Calculated properties

Crystal	Space group	Case	Theory	Remark	Ta 4f XPS chemical shift vs. Ta on the Hf site (q = +1) [eV]	Ta 4f initial-state CLS vs. Ta_Hf (q = +1) [eV]	Core-hole screening contribution to the Ta 4f binding-energy shift with respect to substitutional Ta_Hf with charge +1 [eV]
monoclinic HfO2	P21/c	Al substitutional on Hf next to a Ta substitutional on Hf, charge 0, atom: Ta with 7 O at 1.95 to 2.26 Å, part of the defect	r2SCAN ΔSCF	such values missed their lab check, which had only other elements; the frozen core may make Ta's shifts 10 to 20% too large	-0.43	-0.44	0.01
ordered Hf0.5Zr0.5O2	Pc	La substitutional on Hf next to a Ta substitutional on Hf, polar orthorhombic phase, Hf and Zr in alternate (001) planes, charge -2, atom: Ta with 7 O at 1.99 to 2.46 Å, part of the defect	r2SCAN ΔSCF	such values missed their lab check, which had only other elements; the ground state's spin is unsure; the frozen core may make Ta's shifts 10 to 20% too large	-2.36	-1.70	-0.66